Computed values

Task: estimate the r2SCAN+U result for MnTaO4 (manganese tantalum oxide) (P-1).
Answer: magnetic moment 0.00 μB per atom

Q: What does r²SCAN give for LiAg3O2 (lithium silver oxide) (Ibam) (at 300 K)?
A: The phonon thermal conductivity along the a axis is 1.7 W/mK, the κ_ph ∥ b is 1.7 W/mK and the lattice thermal conductivity along the c axis is 4.2 W/mK.